DFT results

Q: What does rev-vdW-DF2 give for the reaction Sc(MeCp)3* + H* → Sc(MeCp)2* + MeCpH* on Al/Sc-terminated Al3Sc(111) (MeCpH: 1-methylcyclopentadiene) (remark: the saddle is only one stage's, and another may be higher; DFT didn't follow the whole path)?
A: The breaking Sc-C bond distance at the TS is 2.46 Å, the C–H distance in the transition state, forming bond is 1.31 Å, the magnitude of the imaginary frequency at the transition state in the rigid-slab approximation is 407 cm⁻¹, the transition-state net Bader charge of the adsorbate is -0.52 e and the zero-point energy contribution to the forward activation barrier is -0.04 eV.